DFT results

Task: estimate the PBEsol+D3(BJ) result for a sheet of Sn3GeS8.
Answer: E_vac − E_CBM 5.4 eV

Task: estimate the HSE06@PBE result for a sheet of MoSeTe (remark: doubtful).
Answer: E_vac − E_CBM 3.7 eV

Q: What does HSE06@PBE give for a sheet of InS?
A: The E_vac − E_CBM is 4.4 eV.

Task: estimate the r²SCAN result for a sheet of ZrS2.
Answer: E_vac − E_CBM 5.2 eV

Task: estimate the r²SCAN result for a sheet of WMoSe4.
Answer: E_vac − E_CBM 3.7 eV

Task: estimate the HSE06@PBE result for a sheet of GaSbBr6 (biaxially strained in plane by +3%).
Answer: E_vac − E_CBM 4.3 eV

Q: What does r²SCAN give for a sheet of GeTe?
A: The E_vac − E_CBM is 3.4 eV.

Q: What does HSE give for a sheet of Sn3S5Se (remark: doubtful)?
A: The E_vac − E_CBM is 5.0 eV.

Task: estimate the GGA-PBE result for a sheet of WS2 (biaxially strained in plane by +2%).
Answer: E_vac − E_CBM 4.2 eV

Task: estimate the HSE06@PBE result for a sheet of BiGe2SbS5 (remark: doubtful).
Answer: E_vac − E_CBM 4.8 eV

Q: What does HSEsol give for a sheet of AuHO2 (remark: doubtful)?
A: The E_vac − E_CBM is 4.6 eV.

Task: estimate the GGA-PBE result for a sheet of NaNbCl6 (+1.5% biaxial strain in its plane).
Answer: E_vac − E_CBM 5.4 eV

Q: What does HSEsol give for a sheet of As4Se4BrClI2 (uniaxially strained by +2.25% along a shortest lattice vector) (remark: doubtful: the k-points may have missed a band edge, or a crossing of bands)?
A: The E_vac − E_CBM is 4.1 eV.

Q: What does PBE+SOC give for a sheet of MoSSe (biaxially strained in plane by -2%) (remark: doubtful)?
A: The E_vac − E_CBM is 3.5 eV.

Task: estimate the HSE06@PBE result for a sheet of PbI2.
Answer: E_vac − E_CBM 3.5 eV

Q: What does r²SCAN give for a sheet of Sn2SbPCl2 (on the lattice of Sn2AsPCl2) (remark: doubtful)?
A: The E_vac − E_CBM is 3.8 eV.

Q: What does HSE06@PBE give for a sheet of WMoO6 (remark: doubtful)?
A: The E_vac − E_CBM is 6.4 eV.

Task: estimate the PBE+D3(BJ) result for a sheet of InScS3 (lattice fixed to that of BiScS3).
Answer: E_vac − E_CBM 5.8 eV

Q: What does vdW-DF2 give for a sheet of SnS?
A: The E_vac − E_CBM is 3.2 eV.

Q: What does PBE0@PBE give for a sheet of Sb2Ge3O9 (+0.5% in-plane uniaxial strain perpendicular to the shortest lattice vector)?
A: The E_vac − E_CBM is 1.4 eV.

Q: What does GGA-PBEsol give for a sheet of MgPbO2 (biaxially strained in plane by +1%) (remark: doubtful)?
A: The E_vac − E_CBM is 2.4 eV.

Task: estimate the GGA-PBEsol result for a sheet of NaSbSeTe (+1.2% uniaxial strain along a shortest lattice vector).
Answer: E_vac − E_CBM 4.4 eV

Q: What does r²SCAN give for a sheet of SnPtSe4?
A: The E_vac − E_CBM is 4.7 eV.

Q: What does r²SCAN give for a sheet of GeS?
A: The E_vac − E_CBM is 3.2 eV.

Q: What does DFT-LDA give for a sheet of MgB2H8?
A: The E_vac − E_CBM is 3.2 eV.

Q: What does r²SCAN give for a sheet of BiIn3Se3Te3 (remark: doubtful)?
A: The E_vac − E_CBM is 5.4 eV.

Q: What does PW91+SOC give for a sheet of MoSTe (remark: doubtful)?
A: The E_vac − E_CBM is 3.5 eV.

Q: What does GGA-PBE give for a sheet of Sb2SeTe2 (biaxially strained in plane by +2.4%)?
A: The E_vac − E_CBM is 4.7 eV.

Task: estimate the HSE result for a sheet of WMo2S6.
Answer: E_vac − E_CBM 4.2 eV

Q: What does GGA-PBE give for a sheet of SnO (uniaxially strained by +2% along a shortest lattice vector)?
A: The E_vac − E_CBM is 2.3 eV.

Task: estimate the GGA-PBEsol result for a sheet of In2ClBr (remark: doubtful).
Answer: E_vac − E_CBM 2.7 eV

Q: What does HSE06@PBE give for a sheet of BiSbTe3 (remark: doubtful)?
A: The E_vac − E_CBM is 4.1 eV.